| crystal | system | theory | remark | result |
|---|---|---|---|---|
| hydroxylated rutile SnO2(110), with 4.7 terminal OH and 4.7 bridging OH per nm² | band of the bend of OH bonded to two Sn (the higher in wavenumber of 2 such; 6 modes per cell), 1.3 nm² per periodic cell | r2SCAN+rVV10 | not checked against measurements | infrared intensity I_⊥ (per cell, field perpendicular to the surface plane) 6.4 km/mol |
| hydroxyl-terminated monoclinic HfO2(-111) with 2.3 terminal and 2.3 bridged OH per nm² | band of the O-H stretch of hydrogen-bonded OH bonded to two Hf (the higher in wavenumber of 2 such; one mode per cell) at the reacting site after the step O-H* + Hf(OMe)4 → O-Hf(OMe)3* + MeOH, 1.3 nm² per periodic cell | rev-vdW-DF2 | not checked against measurements; the product may have lower forms | infrared intensity I_⊥ (per cell, field perpendicular to the surface plane) 34 km/mol |
| hydroxylated α-Al2O3(0001) (15.3 bridging OH/nm²) | band of the skeletal bend at CH bonded to two C (mixed with the skeletal bend at C bonded to three C; one mode per cell) at the reacting site after the step O-H* + Hf(MeCp)2Me(OMe) → O-Hf(MeCp)2(OMe)* + CH4, 1.4 nm² per periodic cell | rev-vdW-DF2 | not checked against measurements; the product may have lower forms | infrared intensity I_⊥ (per cell, field perpendicular to the surface plane) 1.3 km/mol |
| β-Si3N4(0001) with 6.0 NH2 and 6.0 NH per nm² | band of the rock of NH2 bonded to Si (one mode per cell) at the reacting site after the step N-H* + SiMe3Cl → N-SiMe2Cl* + CH4, 1.5 nm² cell | PBEsol | not checked against measurements; the product may have lower forms; less sure, as it couples to atoms that were held; rough, from few k-points | integrated IR absorption intensity per cell, summed over both in-plane polarisations 51 km/mol |
| Si(110) slab with H atoms on the remaining surface sites | band of the rock of CH3 bonded to Si (mixed with the wag of SiH2 bonded to C and Si; the higher in wavenumber of 2 such; 2 modes per cell) at the reacting site after the step SiH3CH3(g) → SiH2CH3* + H* (at two bonded surface atoms (bare Si and bare Si)), 1.3 nm² per periodic cell | r2SCAN+rVV10 | not checked against measurements; this method's intensities are noisy on Si and Ge, and weak ones by twofold or more; the product may have lower forms | infrared intensity I_⊥ (per cell, field perpendicular to the surface plane) 100 km/mol |
| α-cristobalite SiO2(101) with 4.9 single silanols per nm² | band of the antisymmetric N-C stretch of CH3 bonded to N (mixed with the rock of CH3 bonded to N; the higher in wavenumber of 2 such; one mode per cell) at the reacting site before the step O-Hf(C5H5)(NMe2)2* → O-HfH(C5H5)(NMe2)* + MeN=CH2 (earlier: HfCp(NMe2)3 binds at O-H and loses NMe2 as HNMe2), 1.6 nm² cell | rev-vdW-DF2 | not checked against measurements | infrared intensity I_⊥ (per cell, field perpendicular to the surface plane) 10 km/mol |
| hydroxylated m-ZrO2(-111) surface at a bridging OH coverage of 4.5 nm⁻² | band of the antisymmetric deformation of CH3 bonded to Si (6 modes per cell) at the reacting site after the step O-H* + SiMe3(NMe2) → O-SiMe3* + HNMe2, 1.3 nm² per periodic cell | PBEsol | not checked against measurements; the product may have lower forms | infrared intensity I_⊥ (per cell, field perpendicular to the surface plane) 7.7 km/mol |
| bare ruthenium (0001) substrate | band of the antisymmetric C-H stretch of CH3 bonded to three Ru (one mode per cell) at the reacting site before the step Me* + H* → CH4 (earlier: CH4 dissociates at a bond to H), 1.0 nm² per periodic cell | PBEsol | not checked against measurements | infrared intensity I_⊥ (per cell, field perpendicular to the surface plane) 0.2 km/mol |
| a-Si2N2O with NH2, OH and NH surface densities of 1.7, 3.4 and 3.4 nm⁻² | band of the O-H stretch of hydrogen-bonded OH bonded to Si (mixed with the N-H stretch of hydrogen-bonded NH bonded to two Si; the lower in wavenumber of 2 such; one mode per cell), 1.2 nm² per periodic cell | PBEsol | not checked against measurements; one small patch, and a learned potential made the glass | infrared intensity I_⊥ (per cell, field perpendicular to the surface plane) 33 km/mol |
| AlN(10-10) passivated with one NH2 group on every outermost Al and one H atom on every outermost N | band of the bend of NH bonded to three Al (the 4th highest in wavenumber of 4 such; one mode per cell) at the reacting site after the step N-H* + SiMe3(NMe2) → N-SiMe3* + HNMe2, 0.9 nm² per periodic cell | rev-vdW-DF2 | not checked against measurements; the product may have lower forms | infrared intensity I_⊥ (per cell, field perpendicular to the surface plane) 64 km/mol |
| bare cobalt (0001) substrate | band of the up-and-down vibration of H bonded to three Co (one mode per cell) at the reacting site after the step EtSH → SEt* + H* (EtSH dissociates at a bond to H), 0.8 nm² per periodic cell | PBEsol | not checked against measurements; the product may have lower forms | infrared intensity I_⊥ (per cell, field perpendicular to the surface plane) 0.1 km/mol |
| GaN(10-10), with one F on each top Ga and one H on each top N | band of the N-H stretch of hydrogen-bonded NH bonded to three Ga (6 modes per cell), 1.0 nm² cell | PBEsol | not checked against measurements; rough, from few k-points | integrated IR absorption intensity per cell, summed over both in-plane polarisations 540 km/mol |
| 4H-SiC(0001), with one H on each top Si atom | band of the symmetric C-H stretch of CH3 bonded to Si (3 modes per cell) at the reacting site after the step Si-H* + SiMe3(NMe2) → Si-SiMe3* + HNMe2, 1.0 nm² cell | r2SCAN+rVV10 | not checked against measurements; the product may have lower forms | infrared intensity I_⊥ (per cell, field perpendicular to the surface plane) 18 km/mol |
| H-covered Ge(001)-2×1, with its top layer of Si | band of the rock of SiH2 bonded to two Ge (2 modes per cell) at the reacting site before the step H* + H* → H2(g) (with both atoms from the first of two neighbouring top atoms that aren't dimerised (SiH-H and SiH-H); each site atom also has an outer H), 2.6 nm² per periodic cell | r2SCAN+rVV10 | not checked against measurements; this method's intensities are noisy on Si and Ge, and weak ones by twofold or more | infrared intensity I_⊥ (per cell, field perpendicular to the surface plane) 0.2 km/mol |
| clean Si0.75Ge0.25(001)-2×1 | band of the symmetric Si-Cl stretch of Cl bonded to Si (mixed with the Si-Si stretch of SiH bonded to two Cl and Si; one mode per cell) at the reacting site after the step SiH2Cl2(g) → SiHCl2* + H* (at the two atoms of one dimer (bare Si and bare Si)), 2.4 nm² per periodic cell | PBEsol | not checked against measurements; the product may have lower forms; rough, from few k-points | integrated IR absorption intensity per cell, summed over both in-plane polarisations 2.6 km/mol |